First-principles data

With r²SCAN+rVV10, we obtain for charge-compensated Y-doped tetragonal Hf₀.₅Zr₀.₅O₂ (P42/nmc) with Y on 12.5% of cation sites and vacancies on 3.12% of O sites (epitaxially strained to the (111) plane of the polar phase at 0% biaxial strain, in its own lowest-energy orientation, single Hf₁₄Zr₁₄Y₄O₆₂ SQS) (remark: the tetragonal cell is distorted, and is tetragonal only on average) an effective coordination number of yttrium of 7.6, a mean bond length of yttrium atoms of 2.323 angstrom, an effective coordination number of hafnium of 6.6, a mean bond length of hafnium atoms of 2.130 angstrom, an effective coordination number of zirconium of 6.9 and a mean bond length of zirconium atoms of 2.162 angstrom.
Calculations on the reaction Cu(iPr-amd)* → Cu(CH3CH(CH2)NC(CH3)NCH(CH3)CH3)* + H* on Al-terminated θ-CuAl2(001) (iPr-amd: N,N'-diisopropylacetamidinate) with RPBE//rev-vdW-DF2 (remark: this method puts whole depositions too far uphill) yield a reaction energy at infinite separation of the adsorbed species of 0.29 eV.
With HSE06-D3(BJ)//r²SCAN+rVV10, we obtain for the reaction O-H* + HfCl4 → O-HfCl3* + HCl at a full inhibitor layer of (dimethylamino)trimethylsilane (bound by SiMe3(NMe2) + H* → SiC3H9* + C2H7N; 3.4 per nm²), less one molecule per cell, on a-InGaZnO₄ (6.9 OH/nm²) (slab cell with a surface area of 1.16 nm²) (remark: not checked against measurements; from a constrained structure, not a true saddle; one patch of a glass that a learned potential made; the slab has a lower form; the top may be a constrained point on the way into the layer) a transition-state energy relative to the separated reactants of -0.42 eV and a change in transition-state energy on inhibition, inhibited minus uninhibited, most favourable site on each surface of 1.47 eV.
With transition-state theory on r²SCAN+rVV10, we obtain for (cyclopentadienyl)tris(dimethylamido)hafnium adsorbed on a full inhibitor layer of butanoic acid (bound by nPrCOOH + OH* → C4H7O2* + H2O; 3.4 per nm²), less one molecule per cell, on a-SiO₂ (4.1 OH/nm²) (1.45 nm² periodic slab, gas held at 10 Pa) (remark: not checked against measurements; one patch of a glass that a learned potential made; the slab has a lower form; with estimated vibrations) a log10 of the fractional coverage of physisorbed or chemisorbed intact molecules in equilibrium with the gas at 250 °C, not counting reactions of -4.5.
Calculations on the splitting of a free CF₃CH₂CH₃ molecule into neutral CH₃CH₂CF₂ and F fragments (parent molecule: 1,1,1-trifluoropropane) with CCSD(T)//ωB97X-D3(BJ) (remark: not checked against measurements) yield a ΔE_diss(0 K) of 5.46 eV.
With optB88-vdW//rev-vdW-DF2, we obtain for the reaction CH2C(O)CHNCH2O* → CH2NCHC(CH2)O* + O* on Cu(111) (remark: the same calculation in rev-vdW-DF2 missed its lab check) an activation energy from the adsorbed reactant of 0.90 eV.
With rev-vdW-DF2, we obtain for gaseous Mn(C5H5)(CO)3 (from the crystal with space group P21/c, 4 formula units per primitive cell) a dipole moment μ of 4.35 D and a d_avg(Mn–C) of 2.008 angstrom.
Calculations on gaseous Sb(SiH3)2 (name: bis(silyl)antimony) with binary-encounter-Bethe (BEB) theory on Hartree-Fock orbitals with an ωB97M-V threshold (remark: not checked against measurements) yield a total electron-impact ionization cross section at 70 eV of 13.7 Å², a total electron-impact ionization cross section at 100 eV of 12.4 Å², a total electron-impact ionization cross section at 200 eV of 8.95 Å², a total electron-impact ionization cross section at 500 eV of 4.86 Å² and a total electron-impact ionization cross section at 1000 eV of 2.85 Å².
Calculations on the reaction [C5H7O2]* + Ru(EtCp)(dmpd) → dmpd* + [C5H7O2]Ru(EtCp) (Ru(EtCp)(dmpd) = (2,4-dimethylpentadienyl)(ethylcyclopentadienyl)ruthenium) at a full inhibitor layer of acetylacetone (enol) (bound by Hacac + NH2* → C5H7O2* + NH3; 3.4 per nm²) on amorphous Si₃N₄ with 4.3×10¹⁴ cm⁻² NH₂ and 4.3×10¹⁴ cm⁻² NH (1.16 nm² periodic slab, gas held at 10 Pa) with transition-state theory on HSE06-D3(BJ)//r²SCAN+rVV10 (remark: not checked against measurements; a structure isn't fully relaxed; from a constrained structure, not a true saddle; its edge-sharing tetrahedra may be unusually reactive; one patch of a glass that a learned potential made; the slab has a lower form; with estimated vibrations) yield a log10 of the rate constant from the adsorbed state in s⁻¹ at 250 °C of -67.8.
Calculations on a C atom (in C4F5; bonded to 2 C) of reacted hexafluorobutadiene (split into C4F5 (on Hf and O) and F (on Hf)) on clean monoclinic HfO₂(-111) slab (adsorbate coverage of 0.76 per nm²) with r²SCAN ΔSCF on r²SCAN+rVV10 geometries (remark: not checked against measurements; other products may be lower) yield a core-level C 1s binding-energy shift (relative to C bonded to 2 C and F in gaseous C4F6) of -3.71 eV, an initial-state part of the C 1s shift (relative to C bonded to 2 C and F in gaseous C4F6) of -2.19 eV and a final-state (screening) part of the C 1s shift (relative to C bonded to 2 C and F in gaseous C4F6) of -1.52 eV.
Calculations on a Zr atom (in C8H24N4Zr; bonded to 4 N, and to Cl of the surface) of reacted Zr(NMe2)4 (split into C6H18ClN3Zr (with Cl from the slab, with no bond to the surface) and C2H6N (on Si)) on 2×1-reconstructed Si(100) slab with both atoms of every dimer singly Cl-terminated (adsorbate coverage of 0.85 per nm²) with r²SCAN+rVV10 (remark: other products may be lower) yield a Zr-N bond length (min) of 2.03 angstrom, a Zr-N bond length (max) of 2.67 angstrom, a length of the Zr-Cl bond to the substrate of 2.54 angstrom and a height h above the top non-H atom of the adsorbate-free slab of 2.1 angstrom.
Calculations on the aqueous-phase deprotonation step [Al(OH)₃(H₂O)₂] → [Al(OH)₄]⁻ + H₂O + H⁺ with PBE0-D3(BJ)/SMD//B3LYP-D4 with 12 explicit outer waters (remark: the same calculation in ωB97M-V/SMD missed its lab check; the method's mean absolute error on like measurements is 2.2 log units) yield an acid dissociation exponent at 25 °C of 3.3.
Calculations on the rupture of the Si–N linkage of SiF₃–NHSiH₃ (a molecular model of silicon nitride) by H₃PO₄ and H₃O⁺ acting together in water (extra explicit H2O: 3, etchant: 1 mol/L, preassociated, mechanism: associative) with ωB97M-V/C-PCM//B3LYP-D4 (remark: this method missed its lab check; ωB97M-V's Si-N barriers are far below those from measured etch rates) yield a ΔG‡(25 °C, largest rise from reactants or any earlier minimum) of 60.9 kJ/mol and a per-bond log10 TST rate (rate in s⁻¹) for 1 M preassociated etchant at T = 25 °C of 2.1.
Calculations on the gas-phase dissociative electron attachment e⁻ + n-C3F7 → C3F6⁻ + F (parent molecule: heptafluoropropyl radical) with ωB97M-V//ωB97X-D3(BJ) (remark: not checked against measurements) yield a thermochemical onset at 0 K of 2.22 eV.
With r²SCAN + SOC, we obtain for orthorhombic NiBi₃ [#62] (r²SCAN meta-GGA geometry, axes labelled c, a, b from longest to shortest) (remark: without dispersion, so weakly bound layers or chains may lie too far apart) a (ρ₀λ)_a, constant mean free path of 66.5 ×10⁻¹⁶ Ω m², a ρλ along the b axis at constant λ of 14.9 ×10⁻¹⁶ Ω m², a ρλ along the c axis at constant λ of 51.7 ×10⁻¹⁶ Ω m² and a resistivity scaling figure of merit ρλ (constant-λ approximation, from orientation-averaged σ) of 29.5 ×10⁻¹⁶ Ω m².
With LAK on r²SCAN geometries, we obtain for an In atom (bonded to 6 O; 3.57 Å from the defect) at an O vacancy (charge 0; the missing O was bonded to 2 In and 1 Ga; nearest metals Ga at 1.8 Å, In at 2.1 Å, In at 2.6 Å, In at 3.1 Å and In at 3.2 Å) in amorphous In-Ga-Zn oxide (In:Ga:Zn = 10:1:1) (remark: such values missed their lab check, which had only other elements; a learned potential made the glass; it may ionize in a larger cell) a ¹¹⁵In quadrupolar coupling constant C_Q of -202 MHz.